Formula & Space group & Method & Result \\
\hline
Rh3In2Ga & #65 & r2SCAN & shear modulus μ 65.5 GPa; Young's modulus 175 GPa; Poisson ratio (ν) 0.34; crystallographic density D_x 10.9 g/cc; bulk modulus B 180 GPa; A_U 0.88 \\
SrCu2OSe & #63 & r2SCAN & ε_2^inter(0.5 eV) 3.7; ε_2^inter(0.75 eV) 3.6; ε_2^inter(1 eV) 3.7; ε_2^inter(1.25 eV) 3.3; ε_2^inter(1.5 eV) 2.9; ε_2^inter(2 eV) 4.2 \\
SrRuSn4 & #140 & r2SCAN & λ_dip (reflectance) 560 nm; dip reflectivity R_dip 36 % \\
ordered Cs0.5Rb0.5HCl2 & #97 & r²SCAN+rVV10 & volume 27.4 Å3/atom \\
Ni3Al7 & Im-3m & r2SCAN & incompressibility 126 GPa \\
NaLiNbBr6 & #163 & r²SCAN+rVV10 shifted to the HSE06 gap & RI (long-wavelength limit) 2.08; high-frequency relative permittivity 4.34; optical constant n at 589 nm 1.99; zero-frequency electronic birefringence Δn(0) 0.067; Δn(589 nm) 0.175; threshold energy for direct absorption of 1 per micrometer 1.44 eV \\
K3ScNp2O9 & #164 & HSE06 & theoretical VBM–CBM gap 3.49 eV \\
Li3CeNp2S6 & C2/m & r2SCAN & energy separation between the spin-up and spin-down valence band maxima 2.23 eV; opposite-spin CBM relative to the overall CBM 0.49 eV \\
NpBrCl4 & #2 & r²SCAN+rVV10 & magnetisation μ_0M 0.13 T \\
RbCeHgTe3 & #63 & r²SCAN+rVV10 & average QTAIM charge of Rb 0.80 e; average QTAIM charge of Ce 1.70 e; average QTAIM charge of Hg 0.01 e; average QTAIM charge of Te -0.84 e \\
Nd12C6I17 & #15 & r²SCAN+rVV10 & average QTAIM charge of Nd 1.67 e; average QTAIM charge of C -1.38 e; average QTAIM charge of I -0.69 e \\
MnAs2O6 & #162 & HSE06 & theoretical VBM–CBM gap 3.72 eV \\
Sr2Cu6Sb5 & #139 & r2SCAN & real part ε_1 of the complex permittivity for 633 nm light 8.0; ε_2 at 633 nm 20 \\
LaPdAl & #57 & r2SCAN & reflectivity for light of wavelength 450 nm 50 %; reflectivity for light of wavelength 550 nm 57 %; reflectivity for light of wavelength 633 nm 60 %; reflectivity for light of wavelength 650 nm 61 % \\
IrAgBi6 & #12 & r²SCAN+rVV10 & mean Bader basin volume V_Bader of Ir 24.1 Å^3; mean Bader basin volume V_Bader of Ag 22.2 Å^3; mean Bader basin volume V_Bader of Bi 32.2 Å^3 \\
C16H8Cl2N2O2S2 & P-1 & r²SCAN+rVV10 & B/G 1.97; longitudinal wave velocity 4.00 km/s; speed of sound (transverse waves) 2.20 km/s; average sound speed v_avg 2.45 km/s; Debye temperature (Θ_D) 326 K; minimal lattice thermal conductivity (k_min) 0.93 W m-1 K-1 \\